Calculated properties

According to r2SCAN, the (112) face of Fe₃Pt₄Al (space group Pmmm) has a r²SCAN adsorption energy of O of -0.408 eV.
At the r2SCAN level, the (001) surface of BiTh2N2 (space group I4/mmm) shows a r²SCAN adsorption energy of O of -1.108 eV.
At the r2SCAN level, the (10-12) face of Mn₃Fe₂Ge₃ (space group P6₃/mcm) (slab: large) shows a r²SCAN adsorption energy of O of -0.635 eV.
At the r2SCAN level, the (10-11) face of Mn₃FeSi₄ (space group R3) shows a r²SCAN adsorption energy of O of -0.767 eV.